Simulation summary

| Formula | Symmetry | System | Method | CBM depth below vacuum [eV] |
|---|---|---|---|---|
| barium hafnium titanium oxide Ba₄Hf₃TiO₁₂ | Amm2 | (100)-oriented surface, terminated by BaO over TiO₂, from the bulk band edges | DFT-HSE06 | -0.4 |
| β-K2SO4-type Cs₂ZnCl₄(100) | - | terminated by Cs over 2 Cl, Cl, Zn and Cs, from the bulk band edges | DFT-HSE06 | 1.5 |
| calcium aluminum phosphide Ca₃Al₂P₄ | C2/c | (110)-oriented surface, terminated by AlP over Ca, from the bulk band edges | DFT-HSE06 | 2.4 |
| potassium mercury arsenide K₄HgAs₂ | R3̄m | (101̄4)-oriented surface, terminated by K over As, from the bulk band edges | DFT-HSE06 | 1.6 |
| YRhO3 | Pnma | (010) surface, ending in half a plane of Rh over O, from the bulk band edges | DFT-HSE06 | 4.3 |
| lanthanum copper manganese selenide LaCuMnSe₃ | P2₁/m | (001)-oriented surface, terminated by Se over MnSe, from the bulk band edges | DFT-r2SCAN | 4.3 |
| SrSnS3 | Pnma | (101) surface, ending in S over Sr, from the bulk band edges | DFT-HSE06 | 4.6 |
| Sc4SeS5 | C2/m | (001) surface, ending in half a plane of S over S and Sc, from the bulk band edges | DFT-r2SCAN | 6.1 |
| Ba2MgSeO6 | Fm-3m | (100) surface, ending in MgSeO4 over O, from the bulk band edges | DFT-r2SCAN | 5.1 |
| Mg₂ZnSeS₂(100) | Cmc2₁ | terminated by ZnSe over S, from the bulk band edges | DFT-HSE06 | 3.4 |
| rubidium antimonide RbSb₂ | C2/m | (201̄)-oriented surface, terminated by Sb over Sb and Rb, from the bulk band edges | r2SCAN+rVV10 | 4.0 |
| CaPdTeO₆(101̄0) | P3̄1c | terminated by Pd (out of PdTe) over a half-occupied layer of O, a half-occupied layer of O, Te (out of PdTe) and Ca₂O₄, from the bulk band edges | DFT-r2SCAN | 4.4 |
| beta-Zn₂V₂O₇(110) | - | terminated by O over O and Zn, from the bulk band edges | DFT-r2SCAN | 5.1 |
| BaSi₇N₁₀(101̄) | Pc | terminated by a half-occupied layer of Si over N, from the bulk band edges | DFT-HSE06 | 1.8 |
| BaAg₂SiSe₄(001) | I4̄2m | terminated by a half-occupied layer of Ag over 2 Se, from the bulk band edges | DFT-HSE06 | 3.8 |
| strontium calcium molybdenum oxide Sr₂CaMoO₆ | Pmmn | (001)-oriented surface, terminated by a half-occupied layer of O over 2 Sr, from the bulk band edges | DFT-r2SCAN | 3.6 |
| BaTeO₃(001) | P2₁/m | terminated by O over Te, from the bulk band edges | DFT-HSE06 | 1.9 |
| Cd₃Zn₂TeSe₄(010) | Imm2 | terminated by CdTe over CdSe, from the bulk band edges | r2SCAN+rVV10 | 4.4 |
| bismuth indium telluride BiInTe | Pnma | (100)-oriented surface, terminated by InTe over Bi, from the bulk band edges | r2SCAN+rVV10 | 4.6 |
| ZnF2 | Pbcn | (011) surface, ending in F over Zn, from the bulk band edges | DFT-HSE06 | 3.2 |
| Ca2PtRhO6 | C2/m | (001) surface, ending in CaO over O, from the bulk band edges | DFT-r2SCAN | 3.5 |
| silver gold fluoride AgAuF₅ | P1̄ | (010)-oriented surface, terminated by a half-occupied layer of Au over F, from the bulk band edges | DFT-HSE06 | 7.1 |
| yttrium tungsten oxide Y₃WO₇ | C222₁ | (110)-oriented surface, terminated by a half-occupied layer of O over 3 O, from the bulk band edges | DFT-HSE06 | 3.3 |
| barium calcium vanadium oxide BaCa₂V₂O₈ | R3̄ | (011̄2)-oriented surface, terminated by O over Ca, O and V, from the bulk band edges | DFT-HSE06 | 2.0 |
| yttrium iridium oxide YIrO₄ | P2₁/c | (001)-oriented surface, terminated by O over Y, from the bulk band edges | DFT-r2SCAN | 4.6 |
| half-Heusler YNiBi | F-43m | (100) surface, ending in YBi over Ni, from the bulk band edges | DFT-HSE06 | 3.0 |
| Sr6YGa(BO3)6 | R-3 | (31-42) surface, ending in Sr (out of Sr3B3O4) over O, half a plane of O, half a plane of O, Sr2B3O4 (out of Sr3B3O4) and 2 O, from the bulk band edges | DFT-r2SCAN | 0.4 |
| sphene (CaTiSiO₅) | C2/c | (110)-oriented surface, terminated by O over CaSiO, from the bulk band edges | DFT-r2SCAN | 4.5 |
| BiAs₃S₆(101̄) | P2₁/m | terminated by As over S, from the bulk band edges | DFT-HSE06 | 4.0 |
| strontium bismuth oxide SrBiO₃ | R3 | (112̄0)-oriented surface, terminated by 2 O over O, from the bulk band edges | DFT-HSE06 | 3.0 |
| Fe2(SeO3)3 | P63/m | (11-22) surface, ending in O (out of SeO) over 2 O (out of 3 O), SeO, 2 Fe (out of Fe2SeO), SeO (out of Fe2SeO), O (out of 3 O), Se (out of SeO) and O, from the bulk band edges | r2SCAN+U | 4.2 |
| barium rhodium silicide BaRh₂Si₉ | C2/c | (021)-oriented surface, terminated by Si over BaRh, from the bulk band edges | DFT-HSE06 | 3.8 |